## FeTeSe (Pmn21), -1% biaxial strain in the (001) plane
PET-OMat-S (machine-learned potential) results
energy relative to the unstrained structure: 3.013 meV atom⁻¹
half-trace of the in-plane stress tensor (compression negative): -2.587 GPa

## AuCuSn2 (P-3m1, No. 164), +1.5% strain applied along the [0001] axis
DFT-PBEsol results
remark: doubtful
energy relative to the unstrained structure: 1.871 meV atom⁻¹

## Bi2Te3, 2D sheet, in-plane strain: +1%, biaxial
DFT-PBE results
energy relative to the unstrained structure: 1.359 meV atom⁻¹
avg. in-plane σ_2D (tension > 0): 0.640 N/m

## cubic perovskite CsI3Sn, -1.6% strain applied along the [001] axis
r²SCAN+SOC results
energy relative to the unstrained structure: 1.676 meV atom⁻¹
uniaxial stress (tension positive): -0.703 GPa